Simulation summary

1. Ti2NiAl in I4/mmm, neutral Ni vacancy, 32-atom cell, from the pure elements: r2SCAN formation energy 1.28 eV
2. CsTe5UZr in Pmma, neutral Zr monovacancy, vs. pure elements, 32 atoms/cell: PBEsol formation energy 3.00 eV
3. Al2CuIr in Cmme, neutral Al on the Cu site, vs. pure elements, 32 atoms/cell: MACE-MPA-0 (machine-learned potential) formation energy 0.28 eV
4. Pb5SSe2Te2 in Immm, neutral Se monovacancy, vs. pure elements, 30 atoms/cell: MS1 (remark: doubtful: it includes the strain energy of another functional's geometry) formation energy 2.20 eV
5. Ag2Mo5 in I4/mmm, neutral Ag monovacancy, 35-atom cell, Ag-rich growth conditions: r2SCAN formation energy 0.52 eV
6. Cd5ZnS3Se3 in R3, neutral Cd vacancy (site 1 of 3), 24-atom cell, from the pure elements: HSE06 (remark: doubtful: it includes the strain energy of another functional's geometry) formation energy 4.35 eV
7. Sc6AsP2Sb3 in C2/m, neutral Sb vacancy (site 1 of 2), 36-atom cell, from the pure elements: BEEF-vdW (remark: doubtful: it includes the strain energy of another functional's geometry) formation energy 2.27 eV
8. Al2Ti in I4/mmm, neutral Al monovacancy, 27-atom cell, Ti-rich growth conditions: rSCAN (remark: doubtful: it includes the strain energy of another functional's geometry) formation energy 1.16 eV
9. Sc6ZrS8 in Fm-3m, neutral S vacancy (5-fold site), 30-atom cell, from the pure elements: PBEsol formation energy 3.96 eV
10. Au3La3Zn8 in P-1, neutral native Au interstitial, vs. pure elements, 28 atoms/cell: PBEsol formation energy 0.82 eV
11. AlAsGa2Sb2 in Pm, neutral Al monovacancy (next to 1 As and 3 Sb), vs. pure elements, 24 atoms/cell: r2SCAN (remark: doubtful) formation energy 2.58 eV
12. Al3Hf2Ru in R-3m, neutral Al on the Hf site, vs. pure elements, 24 atoms/cell: rev-vdW-DF2 (remark: doubtful: it includes the strain energy of another functional's geometry) formation energy 0.80 eV